{"formula": "BaDy2PdO5", "sg": "P4/mbm", "xc": "HSE", "remark": "4f levels left out", "calculated energy band gap [eV]": 4.0}